DFT results

PBE0-D3(BJ)/SMD//B3LYP-D4 predicts that the breaking of the Si–N bond by two molecules of aqueous HF in a SiF3-N(SiH3)2 cluster representing silicon nitride (associative route in 1 M pre-associated etchant with 3 extra explicit solvent waters) (remark: this method missed its lab check) has a ΔG(separated reactants → adduct IM3) at 25 °C of -10.3 kJ/mol, a Gibbs energy of the fourth transition state relative to the separated reactants (Si-N breaks and 2 H transfers, 25 °C) of 10.0 kJ/mol and a Gibbs free energy of the product complex relative to the separated reactants at 25 °C of -42.8 kJ/mol. ωB97M-V/SMD//B3LYP-D4 gives Y-O bond breaking by HF2⁻(aq) in Y2O3 modeled as an YCl2(H2O)-OY(OH)2(H2O) cluster (3 additional explicit waters, etchant concentration 1 mol/L, via initial coordination of the entering group to the metal) (remark: this method missed its lab check; includes the metal's uptake of water; the metal may hold too few waters; forms with a further bridge, which can be much lower, were left out) a Gibbs free energy of the third intermediate (bond intact, new non-water ligand on the metal) relative to the separated reactants at 25 °C of -135.5 kJ/mol, a Gibbs free energy change at 25 °C on going from the separated reactants to transition state 4 (breaking of the Y-O bond) of -120.6 kJ/mol and a Gibbs free energy of the product complex relative to the separated reactants at 25 °C of -126.2 kJ/mol. ωB97M-V/C-PCM//B3LYP-D4 gives the silicon nitride wet-etch step in which water, aided by H3PO4, cleaves the Si-N bond of the model cluster Si(NH2)F2-NHSiH3 in aqueous solution (associative pathway, 3 additional explicit waters, etchant concentration 1 mol/L) (remark: this method missed its lab check) a ΔG(separated reactants → adduct IM3) at 25 °C of -40.5 kJ/mol, a Gibbs free energy of the fourth intermediate (adduct) relative to the separated reactants at 25 °C of -58.8 kJ/mol, a ΔG(TS5, Si-O breaking) at 25 °C relative to separated reactants of 9.4 kJ/mol, a G_rel of the 5th intermediate (adduct, T = 25 °C, referenced to separated reactants) of -23.0 kJ/mol, a Gibbs energy of the sixth transition state relative to the separated reactants (Si-O forms, 25 °C) of 15.9 kJ/mol and a free energy of the sixth intermediate, an adduct, with respect to the isolated reactants at 25 °C of -32.4 kJ/mol. PBE0-D3(BJ)/SMD//B3LYP-D4 predicts that the aqueous oxidation of the Ga-P bond of Ga(OH)2(H2O)-PH2 (a cluster model of GaP) by H2O2 with H3O⁺ (3 further explicit waters, etchant at 1 mol/L, its parts already together, multistep oxidation) (remark: this method missed its lab check; includes the metal's uptake of water; the metal may hold too few waters) has a Gibbs energy of the third intermediate relative to the separated reactants (with the bond whole and a new group other than water on the metal after the oxidant has split, 25 °C) of -361.5 kJ/mol, a Gibbs free energy change at 25 °C from the separated reactants to transition state 4 (in which 2 H transfers occur) of -351.0 kJ/mol, a Gibbs energy of the fourth intermediate relative to the separated reactants (with the bond whole and a new group other than water on the metal after the oxidant has split, 25 °C) of -356.6 kJ/mol, a ΔG(TS5, Ga-P breaking) at 25 °C relative to separated reactants of -339.9 kJ/mol and a Gibbs free energy of the product complex relative to the separated reactants at 25 °C of -375.2 kJ/mol.